Computed values

formula & symmetry & case & method & remark & ⁷³Ge quadrupolar coupling constant [MHz] & atomic spin population (Voronoi partitioning) [electrons] \\
\hline
rutile GeO2 & P42/mnm & N on O's site, charge +2, spin 1/2, about C1 symmetry, nucleus: Ge with 6 O at 1.81 to 1.98 Å, 2.72 Å from the atom with the most spin & DD-PBE0 on HSE06 geometries & this charge is never the stable one & 14.3 & 0.010 \\